Task: estimate the r2SCAN result for the (010) surface of BaAg2Te2 (Pnma) (9.2 Å film).
Answer: EA 2.87 eV